Simulation summary

Compound; Space group; System; Functional; Result
rhombohedral Co2 Fe1; No. 160; neutral Fe vacancy defect (6-fold site), supercell of 24 atoms; PBEsol+DMFT; "largest persistent d-electron local moment in the paramagnet 2.489 Bohr magnetons; largest instantaneous d-electron local moment 2.751 Bohr magnetons"
tetragonal Cu1 K2 O2 (110); No. 139; 10.9-Å-thick slab; PBEsol; magnetization M 0.20 Bohr magnetons per atom